Simulation summary

When ordered In$_{0.2}$Al$_{0.8}$P$_{0.2}$As$_{0.8}$ in R3m, No. 160 (-1.5% uniaxial strain parallel to [0001]) is calculated with GFN1-xTB (tight binding), the strain energy is 1.377 meV atom⁻¹ and the applied uniaxial stress (σ > 0 for tension) is -1.319 GPa.
When ε-dititanium nitride (+0.75% uniaxial strain parallel to [110]) is calculated with GFN1-xTB (tight binding), the strain energy is 0.214 meV atom⁻¹ and the applied uniaxial stress (σ > 0 for tension) is 0.674 GPa.
When delafossite silver indium oxide (+2% uniaxial strain parallel to [11$\bar{2}$0]) is calculated with r2SCAN meta-GGA, the strain energy is 2.427 meV atom⁻¹ and the applied uniaxial stress (σ > 0 for tension) is 2.668 GPa.
We ran MACE-MPA-0 (machine-learned potential) on CuRu$_4$Ta$_3$ in Pmmm, No. 47 (+4.5% uniaxial strain parallel to [001]) and found that its strain energy is 21.21 meV atom⁻¹ and its applied uniaxial stress (σ > 0 for tension) is 9.623 GPa.
When ordered Cd$_{0.8}$Zn$_{0.2}$S$_{0.2}$Te$_{0.8}$ in R3m, No. 160 (-1% equibiaxial strain in (11$\bar{2}$0)) is calculated with Stillinger-Weber (force field), the strain energy is 1.699 meV atom⁻¹ and the average in-plane normal stress (+ tensile, − compressive) is -0.890 GPa.
We ran r²SCAN+D3(BJ) on Sn2O3 in C2/m (-1% biaxial strain in the (001) plane) and found that its strain energy is 1.281 meV atom⁻¹ and its average in-plane normal stress (+ tensile, − compressive) is -1.322 GPa.
We ran SevenNet-0 (machine-learned potential) on Zr2CO in R-3m (-0.5% uniaxial strain along [0001]) and found that its strain energy is 0.186 meV atom⁻¹ and its applied uniaxial stress (σ > 0 for tension) is -0.910 GPa.
We ran DFT-LDA on NaCl-type magnesium telluride (+1% equibiaxial strain in (001)) and found that its strain energy is 1.568 meV atom⁻¹ and its average in-plane normal stress (+ tensile, − compressive) is 1.126 GPa.
We ran MACE-MPA-0 (machine-learned potential) on YLa$_2$O$_3$ in P$\bar{3}$m1, No. 164 (+1.2% equibiaxial strain in (0001)) and found that its strain energy is 3.164 meV atom⁻¹ and its average in-plane normal stress (+ tensile, − compressive) is 2.642 GPa.
We ran GAM on AlSc$_2$N$_3$ in I4/mmm, No. 139 (+0.75% uniaxial strain parallel to [001]) and found that its strain energy is 0.389 meV atom⁻¹ and its applied uniaxial stress (σ > 0 for tension) is 1.811 GPa.
We ran r2SCAN meta-GGA on rutile tin(IV) oxide (+3.6% equibiaxial strain in (110)) and found that its strain energy is 46.97 meV atom⁻¹ and its average in-plane normal stress (+ tensile, − compressive) is 16.34 GPa.
When ordered Mg$_{0.5}$Zn$_{0.5}$S in P3m1, No. 156 (+3% uniaxial strain parallel to [1$\bar{1}$00]) is calculated with PET-MAD-S 1.6 (machine-learned potential), the strain energy is 4.052 meV atom⁻¹ and the applied uniaxial stress (σ > 0 for tension) is 2.121 GPa.
When CdHgZn2S4 in R3m (-3% uniaxial strain along [11-20]) is calculated with r²SCAN+D3(BJ), the strain energy is 3.968 meV atom⁻¹ and the applied uniaxial stress (σ > 0 for tension) is -1.931 GPa.
When bcc elemental lithium ([001] axis strained by +2.4%, remaining dimensions unchanged) is calculated with PET-OMAD-S (machine-learned potential), the strain energy is 0.487 meV atom⁻¹ and the applied uniaxial stress (σ > 0 for tension) is 0.305 GPa.
We ran r2SCAN meta-GGA on wurtzite cadmium(II) selenide (-0.5% equibiaxial strain in (10$\bar{1}$0)) and found that its strain energy is 0.304 meV atom⁻¹ and its average in-plane normal stress (+ tensile, − compressive) is -0.340 GPa.
We ran PET-OMat-S (machine-learned potential) on rhombohedral lithium metaniobate in R3c, No. 161 (-2% equibiaxial strain in (0001)) and found that its strain energy is 5.695 meV atom⁻¹ and its average in-plane normal stress (+ tensile, − compressive) is -4.358 GPa.
We ran PET-OMAD-S (machine-learned potential) on Ba2LaNbO6 in I4/m (+1.6% uniaxial strain along [100]) and found that its strain energy is 1.044 meV atom⁻¹ and its applied uniaxial stress (σ > 0 for tension) is 1.366 GPa.
When Mg3Pd6Ag2Au in C2/m (+1.6% biaxial strain in the (001) plane) is calculated with EAM (force field) (remark: doubtful: it relaxed to a cell whose proportions differ from the given one's by over 8%), the strain energy is 4.468 meV atom⁻¹ and the average in-plane normal stress (+ tensile, − compressive) is 2.553 GPa.
We ran r²SCAN+rVV10 on Sc$_2$GeSb$_2$Te$_7$ in P$\bar{3}$m1, No. 164 (+1% equibiaxial strain in (0001)) and found that its strain energy is 1.572 meV atom⁻¹ and its average in-plane normal stress (+ tensile, − compressive) is 0.810 GPa.
When Sn$_2$ZrS$_4$Se$_2$ in P3m1, No. 156 (-1.5% uniaxial strain parallel to [11$\bar{2}$0]) is calculated with MACE-MPA-0+D3(BJ) (machine-learned potential), the strain energy is 1.901 meV atom⁻¹ and the applied uniaxial stress (σ > 0 for tension) is -1.795 GPa.
When SeO2 in P42/mbc (+2.25% shear strain between [110] and [001]) is calculated with rVV10, the strain energy is 0.070 meV atom⁻¹ and the shear stress is 0.076 GPa.
When Ba2Er2O5 in C2/m (+1.5% biaxial strain in the (010) plane) is calculated with rigid-ion Morse (force field), the strain energy is 3.427 meV atom⁻¹ and the average in-plane normal stress (+ tensile, − compressive) is 2.085 GPa.
We ran r²SCAN-L on ordered Cd$_{0.5}$Mg$_{0.5}$S in Pmn2$_1$, No. 31 (-2.4% uniaxial strain parallel to [001]) and found that its strain energy is 0.431 meV atom⁻¹ and its applied uniaxial stress (σ > 0 for tension) is -0.547 GPa.
When CdLiRbO$_2$ in C2/m, No. 12 ((001) plane strained biaxially by +3%, remaining dimensions unchanged) is calculated with MACE-MPA-0 (machine-learned potential), the strain energy is 10.33 meV atom⁻¹ and the average in-plane normal stress (+ tensile, − compressive) is 3.040 GPa.
When Al$_4$NP$_2$As in Pmm2, No. 25 ([001] axis strained by +1%, remaining dimensions unchanged) is calculated with DFT (PBEsol), the strain energy is 0.631 meV atom⁻¹ and the applied uniaxial stress (σ > 0 for tension) is 1.181 GPa.
When GaTi$_2$N in R$\bar{3}$m, No. 166 (shear strain of +1.5% between the [1$\bar{1}$00] and [0001] directions) is calculated with PET-OMat-S (machine-learned potential), the strain energy is 0.827 meV atom⁻¹ and the shear stress is 1.321 GPa.
When Al$_4$GeO$_8$ in C2/m, No. 12 ([100] axis strained by +2%, remaining dimensions unchanged) is calculated with rigid-ion Morse (force field), the strain energy is 2.706 meV atom⁻¹ and the applied uniaxial stress (σ > 0 for tension) is 4.432 GPa.
When C in Fd-3m (+4.5% shear strain between [110] and [001]) is calculated with DFT-LDA, the strain energy is 20.65 meV atom⁻¹ and the shear stress is 26.37 GPa.
We ran GFN1-xTB (tight binding) on Al$_3$BP$_3$As in Pmm2, No. 25 ((001) plane strained biaxially by +1%, remaining dimensions unchanged) and found that its strain energy is 2.078 meV atom⁻¹ and its average in-plane normal stress (+ tensile, − compressive) is 1.692 GPa.
When Hf$_2$S (dihafnium sulfide) in P6$_3$/mmc, No. 194 (+1.2% uniaxial strain parallel to [11$\bar{2}$0]) is calculated with SevenNet-l3i5 (machine-learned potential), the strain energy is 1.064 meV atom⁻¹ and the applied uniaxial stress (σ > 0 for tension) is 1.457 GPa.
We ran r2SCAN meta-GGA on α-divanadium pentoxide (shear strain of +0.75% between the [010] and [100] directions) and found that its strain energy is 0.102 meV atom⁻¹ and its shear stress is 0.349 GPa.
When zinc blende ZnSe in F$\bar{4}$3m, No. 216 (+1% equibiaxial strain in (110)) is calculated with PET-MAD-S 1.6 (machine-learned potential), the strain energy is 1.646 meV atom⁻¹ and the average in-plane normal stress (+ tensile, − compressive) is 1.162 GPa.